Calculated properties

Within ωB97M-V/SMD//B3LYP-D4 with no outer waters, the aqueous conversion of [Zr(C2O4)2(H2O)4] (square antiprismatic, singlet, ligand bound by 4 carboxyl O) to [Zr(C2O4)2(H2O)5] (tricapped trigonal prismatic, singlet, ligand bound by 4 carboxyl O) (balanced by liquid water; ligand, in any protonation state: oxalate) (remark: not checked against measurements) is found to have a standard ΔG at 25 °C of 30.1 kJ/mol.
the aqueous conversion of [Zn(C2H4NO2)2(H2O)2] (octahedral, singlet, ligand bound by 2 amine N and 2 carboxyl O) to [Zn(C2H4NO2)2(H2O)] (trigonal bipyramidal, singlet, ligand bound by 2 amine N and 2 carboxyl O) (balanced by liquid water; ligand, in any protonation state: glycinate) was studied in ωB97M-V/SMD//B3LYP-D4 with no outer waters (remark: not checked against measurements), where its standard ΔG at 25 °C equals -1.8 kJ/mol.
the aqueous conversion of [Sn(HO2)(OH)4(H2O)]⁻ (octahedral, singlet, ligand bound by 1 O, protonated at O) to [Sn(HO2)(OH)4]⁻ (trigonal bipyramidal, singlet, ligand bound by 1 O, protonated at O) (balanced by liquid water; ligand, in any protonation state: peroxide) was studied in LC-ωPBE-D3(BJ)/SMD//B3LYP-D4 with no outer waters (remark: not checked against measurements), where its standard ΔG at 25 °C equals -7.0 kJ/mol.
the aqueous conversion of [In(C4H4O6)(OH)(H2O)2] (distorted octahedral, singlet, ligand bound by 1 alcohol OH and 2 carboxyl O, protonated at alcohol O and coordinated alcohol O) to [In(C4H4O6)(OH)(H2O)3] (octahedral, singlet, ligand bound by 1 alcohol OH and 1 carboxyl O, protonated at alcohol O and coordinated alcohol O) (balanced by liquid water; ligand, in any protonation state: L-tartrate) was studied in ωB97M-V/SMD//B3LYP-D4 with no outer waters (remark: not checked against measurements), where its standard ΔG at 25 °C equals 14.4 kJ/mol.
the aqueous conversion of [MnCl2(H2O)4] (octahedral, sextet) to [MnCl2(H2O)2] (tetrahedral, sextet) (reaction balanced with liquid water) was studied in PBE0-D3(BJ)/SMD//B3LYP-D4 with no outer waters (remark: not checked against measurements), where its standard ΔG at 25 °C equals -3.9 kJ/mol.
Within ωB97M-V/SMD//B3LYP-D4 with no outer waters, the aqueous conversion of [ZnCl3(H2O)]⁻ (tetrahedral, singlet) to [ZnCl3]⁻ (trigonal planar, singlet) (reaction balanced with liquid water) (remark: not checked against measurements) is found to have a standard ΔG at 25 °C of 17.7 kJ/mol.
the aqueous conversion of [Si(C6H5O3)(OH)4]⁻ (trigonal bipyramidal, singlet, ligand bound by 1 phenolic O) to [SiO(C6H5O3)(OH)2]⁻ (tetrahedral, singlet, ligand bound by 1 phenolic O) (balanced by liquid water; ligand, in any protonation state: maltolate) was studied in r2SCAN-D4/SMD//B3LYP-D4 with no outer waters (remark: not checked against measurements), where its standard ΔG at 25 °C equals 7.6 kJ/mol.
Within r2SCAN-D4/SMD//B3LYP-D4 with no outer waters, the aqueous conversion of [Ni(OH)(H2O)5]⁺ (octahedral, triplet) to [Ni(OH)(H2O)4]⁺ (square pyramidal, triplet) (reaction balanced with liquid water) (remark: not checked against measurements) is found to have a standard ΔG at 25 °C of 23.5 kJ/mol.
the octahedral-to-trigonal-bipyramidal conversion of singlet [HfF3(OH)2(H2O)]⁻ into singlet [HfF3(OH)2]⁻ in water (reaction balanced with liquid water) was studied in PBE0-D3(BJ)/SMD//B3LYP-D4 with no outer waters (remark: not checked against measurements), where its standard ΔG at 25 °C equals 10.0 kJ/mol.
Within r2SCAN-D4/SMD//B3LYP-D4 with no outer waters, the aqueous conversion of [InF3(OH)(H2O)2]⁻ (octahedral, singlet) to [InF3(OH)]⁻ (tetrahedral, singlet) (reaction balanced with liquid water) (remark: not checked against measurements) is found to have a standard ΔG at 25 °C of 14.8 kJ/mol.
the aqueous conversion of [La(NH2OH)(H2O)7]³⁺ (dodecahedral, singlet, ligand bound by 1 O on N, protonated at amine N) to [La(NH2OH)(H2O)7]³⁺ (square antiprismatic, singlet, ligand bound by 1 amine N, protonated at O on N) (ligand, in any protonation state: hydroxylamine) was studied in LC-ωPBE-D3(BJ)/SMD//B3LYP-D4 with no outer waters (remark: not checked against measurements), where its standard ΔG at 25 °C equals 11.8 kJ/mol.
the aqueous conversion of [Zn(C4H5O6)(H2O)4]⁺ (octahedral, singlet, ligand bound by 1 alcohol OH and 1 carboxyl O, protonated at alcohol O, carboxyl O and coordinated alcohol O) to [Zn(C4H5O6)(H2O)3]⁺ (trigonal bipyramidal, singlet, ligand bound by 1 alcohol OH and 1 carboxyl O, protonated at alcohol O, carboxyl O and coordinated alcohol O) (balanced by liquid water; ligand, in any protonation state: L-tartrate) was studied in PBE0-D3(BJ)/SMD//B3LYP-D4 with no outer waters (remark: not checked against measurements), where its standard ΔG at 25 °C equals 13.7 kJ/mol.